[HSE06] CsCl-type CsI (Pm-3m): calculated energy gap = 4.68 eV [lab value: band gap = 6.3 eV (B2 (CsCl-type))]
[HSE03] ordered ScMg0.5Cd0.5AlO4 (Pm): calculated energy gap = 4.33 eV
[HSE06@PBE] ZrCl4 (P2/c): calculated energy gap = 5.18 eV
[GW (G0W0 from PBE)] Be3CS (P3m1): calculated energy gap = 2.13 eV